Simulation summary

DFT-r2SCAN gives TiTaGaC [P-3m1, No. 164] (-1.5% (0001) biaxial strain) an electronic DOS in a window of about ±0.2 eV centered on the Fermi energy of 0.254 states/eV per atom, a strain energy per atom of 7.355 meV per atom and a mean in-plane stress σ∥ (positive = tensile) of -5.809 GPa.

DFT-r2SCAN gives InGaB2As3Sb [Cm, No. 8] an electronic DOS in a window of about ±0.2 eV centered on the Fermi energy of 0.036 states/eV per atom.

AM05 gives Sc2HfPt3 [Immm] an electronic DOS in a window of about ±0.2 eV centered on the Fermi energy of 0.530 states/eV per atom.

HLE17 gives InCrO2 [R-3m, No. 166] (+0.5% (11-20) biaxial strain) an electronic DOS in a window of about ±0.2 eV centered on the Fermi energy of 0.077 states/eV per atom, a spin polarization around the Fermi energy of 17.82 % and a maximum atom-resolved spin moment of 3.065 μ_B.

DFT-PBEsol gives vanadium digermanide [I4/mmm, No. 139] an electronic DOS in a window of about ±0.2 eV centered on the Fermi energy of 0.429 states/eV per atom and an average band velocity magnitude at EF of 4.824 10⁵ m/s.

DFT-PBEsol predicts that La2CaAl [P4/mmm, No. 123] (remark: doubtful: it relaxed to a cell whose proportions differ from the given one's by over 8%) has an electronic DOS in a window of about ±0.2 eV centered on the Fermi energy of 1.397 states/eV per atom, an average band velocity magnitude at EF of 2.662 10⁵ m/s, an elastic tensor component C11 of 44.18 GPa, an elastic tensor component C12 of 10.03 GPa, an elastic tensor component C13 of 29.37 GPa and an elastic tensor component C33 of 26.67 GPa.

DFT-HSE06 predicts that InGa3PSb3 [P3m1, No. 156] (in the InGa3PAs3 lattice) has an electronic DOS in a window of about ±0.2 eV centered on the Fermi energy of 0.047 states/eV per atom.

DFT-r2SCAN gives TiAl3-type VPd3 (+2% (001) biaxial strain) an electronic DOS in a window of about ±0.2 eV centered on the Fermi energy of 0.904 states/eV per atom, an average band velocity magnitude at EF of 3.073 10⁵ m/s, a spin polarization around the Fermi energy of 39.95 %, a maximum atom-resolved spin moment of 1.706 μ_B, a strain energy per atom of 7.017 meV per atom and a mean in-plane stress σ∥ (positive = tensile) of 3.633 GPa.